DFT results

Formula; Space group; System; Theory; Remark; Result
GeTiCSn; P3m1, #156; -; r²SCAN; -; average volume per atom 18.6 Å³/atom
In2GaP3; Imm2; -1.6% uniaxial strain along [010]; PBEsol+D3; -; "harmonic average of the effective mass of holes over crystal directions 0.159 m_e; strain-induced change in total energy 1.962 meV atom⁻¹; uniaxial stress (tension positive) -1.663 GPa"
CsAg3O2; P-3m1, #164; -; GGA-PBEsol; doubtful: it includes the strain energy of another functional's geometry; E_f -0.40 eV per atom
CuIn2; I4/mmm, #139; -; SevenNet-0 (machine-learned potential); -; E_f 0.06 eV per atom
Sn3Ge3As8; R-3m; -; LDA; -; near-Fermi-level density of states (DOS, window half-width ≈ 0.4 eV) 0.606 states/eV per atom
Ga2SiTe; P3m1, #156; (0001) biaxial strain, ε = +2%; PBE+D4; -; "strain-induced change in total energy 8.225 meV atom⁻¹; mean in-plane stress σ_∥ (positive = tensile) 2.582 GPa"
TbGd2Pd; Pnma, #62; -; PBE+U; -; average volume per atom 28.7 Å³/atom
calcite-type scandium borate; R-3c, #167; (11-20) biaxial strain, ε = +1%; CHGNet 0.3.0 (machine-learned potential); -; "strain-induced change in total energy 1.508 meV atom⁻¹; mean in-plane stress σ_∥ (positive = tensile) 2.378 GPa"